Computed values

V₂AlN [P6₃/mmc, hexagonal] by PET-OMat-S (machine-learned potential) → lowest zone-centre optic mode frequency (negative when imaginary) 95.12 1/cm
rutile germanium(IV) oxide, beryllium substituting for germanium, 1/16 substitution by DFT (r2SCAN) → unit cell dimension a 4.406 Å, c lattice constant 2.858 Å, average nearest-neighbor distance at the 6-coordinate dopant site 1.859 Å, relative change in mean atomic volume -0.621 %